At the r2SCAN meta-GGA level, SrAg2P4O12 (P4/nbm, No. 125) shows a mean Bader charge (Ag) of 0.76 e, a mean Bader charge (Sr) of 1.73 e, a mean Bader charge (P) of 3.86 e and a mean Bader charge (O) of -1.56 e.
At the r2SCAN meta-GGA level, HfNb2Sb (Cmcm) (remark: metallic, and in good metals electrons carry most of the heat) shows a bulk over shear modulus of 3.28, a longitudinal sound speed of 4.62 km/s, a transverse sound speed of 2.15 km/s, a mean sound speed of 2.42 km/s, a Debye temperature of 265 K and a minimum lattice thermal conductivity of 0.67 W/(m K).
According to r2SCAN meta-GGA, NiPdBi2 (P-3m1) has a resistivity times mean free path along worst axis of 12.6 ×10⁻¹⁶ Ω m².
At the r2SCAN meta-GGA level, zirconium titanium telluride (ZrTiTe) (Pnma, No. 62) shows a quadrupole coupling size (Ti) of 16.3 MHz, a highest NQR line (Ti) of 3.18 MHz, a field gradient Vzz (Te) of 6.11 ×10²¹ V/m² and a field gradient's asymmetry (Te) of 0.74.
According to r2SCAN+rVV10, FrCuPuSe3 (Cmcm) has a theoretical least direct gap of 0.40 eV and a theoretical band gap with spin-orbit coupling of 0.20 eV.
According to r2SCAN meta-GGA, intermetallic Sc2Hf6Zr (C2/m, No. 12) has a plasma frequency of 2.90 eV, a rms Fermi velocity of 3.04 ×10⁵ m/s, a resistivity times mean free path of 18.8 ×10⁻¹⁶ Ω m², a lowest plasma frequency of 2.56 eV, a highest plasma frequency of 3.41 eV and a resistivity times mean free path along best axis of 14.1 ×10⁻¹⁶ Ω m².
At the r2SCAN+rVV10 level, ordered Y2Se0.5S2.5 (Immm, No. 71) shows a field gradient Vzz (Se) of 2.76 ×10²¹ V/m² and a field gradient's asymmetry (Se) of 0.41.
According to r2SCAN+rVV10 shifted to the HSE06 gap, barium copper scandium selenide (BaCuScSe3) (P2_1/m, No. 11) has a theoretical onset above band gap of 0.85 eV, an onset of direct absorption at 10 per μm of 2.77 eV, a direct absorption at 589 nm of 1.1 per μm and an efficiency of an ideal solar cell 0.5 μm thick by direct absorption of 14.4 %.